Simulation summary

According to HSE06 on r2SCAN geometries, an O atom (bonded to 1 In and 2 Ga; 3.33 Å from the defect) at an O vacancy with one H 4.6 Å away (charge +1; as H on metal; the missing O was bonded to 1 In and 3 Zn; the metals nearest to the vacant site are Zn at 1.9 Å, Zn at 2.3 Å, In at 2.6 Å, Zn at 2.9 Å and Ga at 3.2 Å) in amorphous InGaZnO4 generated with a cooling rate of 270 K/ps (remark: such values missed their lab check; a learned potential made the glass; includes a lasting rearrangement of the glass) has a ¹⁷O quadrupole coupling constant (C_Q) of 5.13 MHz.

According to LAK on r2SCAN geometries, an O atom (bonded to 1 In and 3 Zn; to 1 In and 2 Zn without the defect; 3.93 Å from the defect) at interstitial H (charge -1; as H on metal; nearest metals In at 1.8 Å, Ga at 2.0 Å, Zn at 2.0 Å, Ga at 2.8 Å and Ga at 3.1 Å) in amorphous In-Ga-Zn-O (In:Ga:Zn = 3:2:1) (remark: such values missed their lab check; a learned potential made the glass; usually not the lowest form at this charge) has a ¹⁷O quadrupole coupling constant (C_Q) of 2.28 MHz.

According to HSE06 on r2SCAN geometries, an O atom (bonded to 2 Ga and 1 Zn; 2.75 Å from the defect) at an O vacancy holding one H (charge -1; as H on metal; the missing O was bonded to 2 Ga and 1 Zn; nearest metals Zn at 1.8 Å, Ga at 1.9 Å, Ga at 2.1 Å, Zn at 2.7 Å and Ga at 3.4 Å) in amorphous Ga-Zn-O with Ga:Zn = 1:2 (remark: such values missed their lab check; a learned potential made the glass; metals trap two of the electrons, and in HSE06 such forms are almost never as stable as charge +1) has a ¹⁷O quadrupole coupling constant (C_Q) of 4.90 MHz.

According to HSE06 on r2SCAN geometries, an O atom (bonded to 2 Ga and 1 Zn at 1.82 to 2.00 Å) in amorphous Ga-Zn-O with Ga:Zn = 2:1 (defect-free, quenched sample 6) (remark: such values missed their lab check; a learned potential made the glass) has a ¹⁷O quadrupole coupling constant (C_Q) of 5.49 MHz.

According to LAK on r2SCAN geometries, an O atom (bonded to 3 In and 1 Zn; 3.44 Å from the defect) at an O vacancy (charge +2; the missing O was bonded to 3 In and 1 Zn; nearest metals In at 2.5 Å, In at 2.6 Å, Zn at 2.7 Å, In at 2.9 Å and In at 3.4 Å) in amorphous In-Ga-Zn-O (In:Ga:Zn = 3:1:1) (remark: such values missed their lab check; a learned potential made the glass) has a ¹⁷O quadrupole coupling constant (C_Q) of 1.92 MHz.

According to HSE06 on r2SCAN geometries, an O atom (bonded to 2 In and 1 Ga; to 2 In, 1 Ga and 1 Zn without the defect; 3.72 Å from the defect) at interstitial H (charge -1; as a hydroxyl; nearest metals In at 2.6 Å, Ga at 2.8 Å, In at 2.9 Å, Ga at 3.0 Å and In at 3.1 Å) in amorphous In-Ga-Zn-O (In:Ga:Zn = 2:3:1) (remark: such values missed their lab check; a learned potential made the glass; metals trap two of the electrons, and in HSE06 such forms are almost never as stable as charge +1; includes a lasting rearrangement of the glass) has a ¹⁷O quadrupole coupling constant (C_Q) of 5.74 MHz.

At the HSE06 on r2SCAN geometries level, an O atom (bonded to 1 In and 2 Ga at 1.81 to 2.07 Å) in amorphous In-Ga-Zn-O (In:Ga:Zn = 1:4:1) (defect-free, quenched sample 5) (remark: such values missed their lab check; a learned potential made the glass) shows a ¹⁷O quadrupole coupling constant (C_Q) of 4.93 MHz.

At the r2SCAN level, an O atom (bonded to 4 Zn; 3.28 Å from the defect) at an O vacancy holding one H (charge +1; as H on metal; the missing O was bonded to 1 Ga and 3 Zn; nearest metals Ga at 1.9 Å, Zn at 2.1 Å, Zn at 2.7 Å, Ga at 2.8 Å and Zn at 3.1 Å) in amorphous Ga-Zn oxide (Ga:Zn = 1:1) (remark: such values missed their lab check; a learned potential made the glass) shows a ¹⁷O quadrupole coupling constant (C_Q) of -2.16 MHz and an EFG tensor asymmetry of 0.55.